Calculated properties

Crystal & Case & Method & Remark & Thermochemical threshold at 0 K [eV] \\
\hline
the gas-phase dissociative ionization e⁻ + GaCl3(NH3) → GaCl3 + NH3⁺ + 2 e⁻ & - & B2GP-PLYP-D3(BJ)//ωB97X-D3(BJ) & not checked against measurements & 11.38 \\
reaction Si$_2$Br$_6$(g) + e⁻ → SiBr$_3$SiBr$_2$⁺(g) + Br⁻(g) + e⁻ & parent molecule: hexabromodisilane & ωB97M-V//ωB97X-D3(BJ) & not checked against measurements & 7.82 \\
the gas-phase dissociative ionization e⁻ + Co(CO)2(NO)(PH3) → Co(CO)(NO)(PH3) + CO⁺ + 2 e⁻ & - & PBE0-D3(BJ)//ωB97X-D3(BJ) & not checked against measurements & 15.48 \\
the gas-phase dissociative ionization e⁻ + InMe2(PH3) → InMe(PH3) + CH3⁺ + 2 e⁻ & - & B2GP-PLYP-D3(BJ)//ωB97X-D3(BJ) & not checked against measurements & 10.85 \\
gas-phase dissociative ionization e⁻ + AlCl(NHMe) → AlCl + NHMe⁺ (rearranged) + 2 e⁻ & - & ωB97M-V//ωB97X-D3(BJ) & not checked against measurements & 7.91 \\
the gas-phase dissociative ionization e⁻ + Ta(NtBu)(NEt2)3 → Ta(NtBu)(NEt2)2 + NEt2⁺ (rearranged) + 2 e⁻ & - & PBE0-D3(BJ)//ωB97X-D3(BJ) & not checked against measurements & 9.03 \\
gas-phase ion-pair formation e⁻ + HfMe(OMe) → HfMe⁺ + OCH3⁻ + e⁻ & - & ωB97M-V//ωB97X-D3(BJ) & not checked against measurements; spin-contaminated & 10.02 \\
dissociative electron ionisation of an isolated SnF$_4$(AsH$_3$) molecule into SnF$_3$(AsH$_3$)⁺, atomic fluorine and 2 outgoing electrons & - & B2GP-PLYP-D3(BJ)//ωB97X-D3(BJ) & not checked against measurements & 12.29 \\